[PBEsol on rescaled r²SCAN geometries] platinum monosilicide (PtSi) [Pnma], self-supporting film (orientation (010), thickness 1.08 nm), 6-atomic-layer film with current flowing along [001] at 300 K (remark: not checked against measurements): ballistic electrical conductance per unit transverse length = 4.92 G₀/nm, specific ballistic conductance Gb/A = 0.353 ×10¹⁵ S/m², Sharvin conductance per unit area relative to the bulk value = 0.888, σ/σ_bulk (same constant τ) = 0.519